Relaxed structures from a DFT study of CO adsorbed on bare NiO(100)

They can include metastable forms and reference structures, such as a clean host or a free molecule. Learned potentials proposed many of the starting structures, and made any amorphous part.

A slab (CNi48O49), relaxed in r2SCAN+rVV10 with the first 32 atoms held:
98
Lattice="11.7369 0 0 0 11.7369 0 0 0 21" pbc="T T F"
O 1.479 1.464 5
O 4.413 1.464 5
O 7.348 1.464 5
O 10.282 1.464 5
Ni 0.016 2.931 5.016
Ni 2.951 2.931 5.016
Ni 5.885 2.931 5.016
Ni 8.819 2.931 5.016
O 1.479 4.398 5
O 4.413 4.398 5
O 7.348 4.398 5
O 10.282 4.398 5
Ni 0.016 5.865 5.016
Ni 2.951 5.865 5.016
Ni 5.885 5.865 5.016
Ni 8.819 5.865 5.016
O 1.479 7.332 5
O 4.413 7.332 5
O 7.348 7.332 5
O 10.282 7.332 5
Ni 0.016 8.799 5.016
Ni 2.951 8.799 5.016
Ni 5.885 8.799 5.016
Ni 8.819 8.799 5.016
O 1.479 10.266 5
O 4.413 10.266 5
O 7.348 10.266 5
O 10.282 10.266 5
Ni 0.016 11.733 5.016
Ni 2.951 11.733 5.016
Ni 5.885 11.733 5.016
Ni 8.819 11.733 5.016
Ni 1.458 1.468 7.061
Ni 4.398 1.463 7.057
Ni 7.332 1.463 7.057
Ni 10.268 1.466 7.058
O 2.933 2.93 7.057
O 5.865 2.93 7.058
O 8.795 2.93 7.055
O 11.729 2.931 7.113
Ni 1.459 4.394 7.062
Ni 4.398 4.399 7.057
Ni 7.332 4.399 7.057
Ni 10.268 4.396 7.059
O 2.933 5.866 7.056
O 5.865 5.865 7.059
O 8.796 5.868 7.055
O 11.734 5.868 7.056
Ni 1.465 7.332 7.057
Ni 4.399 7.332 7.058
Ni 7.331 7.333 7.058
Ni 10.266 7.332 7.057
O 2.932 8.799 7.059
O 5.865 8.799 7.058
O 8.799 8.799 7.059
O 11.734 8.799 7.058
Ni 1.465 10.266 7.057
Ni 4.399 10.265 7.058
Ni 7.331 10.265 7.058
Ni 10.265 10.265 7.057
O 2.932 11.732 7.056
O 5.865 11.733 7.058
O 8.796 11.73 7.055
O 11.733 11.73 7.055
O 1.472 1.44 9.104
O 10.229 1.439 9.101
O 4.385 1.463 9.117
O 7.315 1.464 9.116
Ni 2.921 2.931 9.092
Ni 5.846 2.93 9.1
Ni 8.775 2.931 9.091
O 1.471 4.419 9.104
O 4.385 4.398 9.117
O 7.315 4.397 9.116
O 10.231 4.419 9.101
Ni 2.917 5.87 9.097
Ni 5.846 5.865 9.101
Ni 8.775 5.869 9.097
Ni 11.713 5.871 9.092
O 1.449 7.334 9.117
O 4.384 7.334 9.118
O 7.315 7.333 9.118
O 10.251 7.334 9.116
Ni 2.912 8.798 9.101
Ni 5.846 8.799 9.102
Ni 8.779 8.798 9.101
Ni 11.714 8.798 9.1
O 1.448 10.264 9.116
O 4.384 10.264 9.118
O 7.315 10.264 9.118
O 10.251 10.263 9.116
Ni 2.918 11.727 9.097
Ni 5.846 11.732 9.101
Ni 8.774 11.728 9.097
Ni 11.713 11.724 9.09
Ni 11.723 2.931 9.254
C 11.719 2.837 11.135
O 11.72 2.69 12.257

A slab (CNi48O49), relaxed in r2SCAN+rVV10 with the first 32 atoms held:
98
Lattice="11.7369 0 0 0 11.7369 0 0 0 21" pbc="T T F"
O 1.479 1.464 5
O 4.413 1.464 5
O 7.348 1.464 5
O 10.282 1.464 5
Ni 0.016 2.931 5.016
Ni 2.951 2.931 5.016
Ni 5.885 2.931 5.016
Ni 8.819 2.931 5.016
O 1.479 4.398 5
O 4.413 4.398 5
O 7.348 4.398 5
O 10.282 4.398 5
Ni 0.016 5.865 5.016
Ni 2.951 5.865 5.016
Ni 5.885 5.865 5.016
Ni 8.819 5.865 5.016
O 1.479 7.332 5
O 4.413 7.332 5
O 7.348 7.332 5
O 10.282 7.332 5
Ni 0.016 8.799 5.016
Ni 2.951 8.799 5.016
Ni 5.885 8.799 5.016
Ni 8.819 8.799 5.016
O 1.479 10.266 5
O 4.413 10.266 5
O 7.348 10.266 5
O 10.282 10.266 5
Ni 0.016 11.733 5.016
Ni 2.951 11.733 5.016
Ni 5.885 11.733 5.016
Ni 8.819 11.733 5.016
O 8.796 -0.001 7.055
O 11.734 0 7.056
Ni 1.465 1.464 7.056
Ni 4.399 1.464 7.058
Ni 7.331 1.464 7.058
Ni 10.265 1.464 7.057
O 2.932 2.931 7.059
O 5.865 2.931 7.058
O 8.799 2.931 7.059
O 11.734 2.931 7.058
Ni 1.465 4.398 7.057
Ni 4.399 4.397 7.058
Ni 7.331 4.397 7.058
Ni 10.265 4.397 7.057
O 2.933 5.864 7.056
O 5.865 5.864 7.059
O 8.796 5.862 7.055
O 11.734 5.862 7.056
Ni 1.458 7.336 7.062
Ni 4.398 7.331 7.057
Ni 7.332 7.331 7.057
Ni 10.268 7.334 7.058
O 2.933 8.799 7.057
O 5.865 8.799 7.058
O 8.795 8.799 7.055
O 11.729 8.799 7.113
Ni 1.458 10.262 7.062
Ni 4.398 10.267 7.057
Ni 7.332 10.267 7.057
Ni 10.268 10.264 7.058
O 2.933 11.735 7.056
O 5.865 11.734 7.058
Ni 2.917 0.002 9.097
Ni 8.775 0.001 9.097
Ni 11.713 0.004 9.091
O 1.449 1.466 9.116
O 4.384 1.465 9.118
O 7.315 1.465 9.118
O 10.251 1.466 9.116
Ni 2.912 2.931 9.101
Ni 5.846 2.931 9.102
Ni 8.779 2.931 9.101
Ni 11.714 2.931 9.1
O 1.449 4.396 9.116
O 4.384 4.396 9.118
O 7.315 4.396 9.118
O 10.251 4.395 9.116
Ni 2.918 5.859 9.097
Ni 5.846 5.864 9.101
Ni 8.775 5.86 9.097
Ni 11.713 5.857 9.091
O 1.471 7.309 9.104
O 4.385 7.332 9.117
O 7.315 7.332 9.116
O 10.23 7.309 9.101
Ni 2.921 8.799 9.092
Ni 5.846 8.799 9.1
Ni 8.775 8.799 9.091
O 1.471 10.288 9.104
O 4.385 10.266 9.117
O 7.315 10.266 9.116
O 10.23 10.289 9.101
Ni 5.846 11.734 9.101
Ni 11.723 8.8 9.256
C 11.712 8.78 11.139
O 11.705 8.744 12.27

A slab (CNi48O49), relaxed in r2SCAN+rVV10 with the first 32 atoms held:
98
Lattice="11.7369 0 0 0 11.7369 0 0 0 21" pbc="T T F"
O 1.479 1.464 5
O 4.413 1.464 5
O 7.348 1.464 5
O 10.282 1.464 5
Ni 0.016 2.931 5.016
Ni 2.951 2.931 5.016
Ni 5.885 2.931 5.016
Ni 8.819 2.931 5.016
O 1.479 4.398 5
O 4.413 4.398 5
O 7.348 4.398 5
O 10.282 4.398 5
Ni 0.016 5.865 5.016
Ni 2.951 5.865 5.016
Ni 5.885 5.865 5.016
Ni 8.819 5.865 5.016
O 1.479 7.332 5
O 4.413 7.332 5
O 7.348 7.332 5
O 10.282 7.332 5
Ni 0.016 8.799 5.016
Ni 2.951 8.799 5.016
Ni 5.885 8.799 5.016
Ni 8.819 8.799 5.016
O 1.479 10.266 5
O 4.413 10.266 5
O 7.348 10.266 5
O 10.282 10.266 5
Ni 0.016 11.733 5.016
Ni 2.951 11.733 5.016
Ni 5.885 11.733 5.016
Ni 8.819 11.733 5.016
Ni 1.466 1.462 7.058
Ni 4.393 1.46 7.062
Ni 7.332 1.464 7.056
Ni 10.266 1.464 7.057
O 2.932 2.934 7.056
O 5.867 2.932 7.056
O 8.799 2.931 7.059
O 11.731 2.934 7.055
Ni 1.463 4.398 7.057
Ni 4.399 4.398 7.057
Ni 7.333 4.399 7.058
Ni 10.266 4.399 7.058
O 2.931 5.865 7.058
O 5.866 5.865 7.058
O 8.799 5.865 7.058
O 11.733 5.865 7.059
Ni 1.463 7.332 7.057
Ni 4.399 7.332 7.057
Ni 7.333 7.331 7.058
Ni 10.266 7.331 7.058
O 2.932 8.796 7.056
O 5.867 8.798 7.056
O 8.799 8.799 7.059
O 11.731 8.796 7.055
Ni 1.466 10.268 7.058
Ni 4.393 10.27 7.062
Ni 7.332 10.265 7.057
Ni 10.266 10.265 7.057
O 2.926 11.733 7.113
O 5.867 11.733 7.056
O 8.799 11.733 7.058
O 11.73 11.733 7.055
O 1.428 1.486 9.101
O 4.406 1.486 9.104
O 7.32 1.464 9.116
O 10.25 1.463 9.116
Ni 2.91 2.938 9.091
Ni 5.852 2.937 9.097
Ni 8.781 2.932 9.101
Ni 11.709 2.935 9.097
O 1.448 4.401 9.116
O 4.383 4.4 9.116
O 7.319 4.4 9.118
O 10.249 4.399 9.118
Ni 2.912 5.865 9.1
Ni 5.846 5.865 9.101
Ni 8.78 5.865 9.102
Ni 11.713 5.865 9.101
O 1.448 7.329 9.116
O 4.383 7.33 9.116
O 7.319 7.33 9.118
O 10.249 7.33 9.118
Ni 2.91 8.792 9.091
Ni 5.852 8.793 9.097
Ni 8.781 8.798 9.101
Ni 11.709 8.795 9.097
O 1.428 10.244 9.101
O 4.406 10.244 9.104
O 7.32 10.266 9.117
O 10.25 10.267 9.116
Ni 5.856 11.733 9.092
Ni 8.781 11.733 9.1
Ni 11.71 11.733 9.091
Ni 2.919 11.733 9.256
C 2.941 11.733 11.139
O 2.987 11.733 12.269
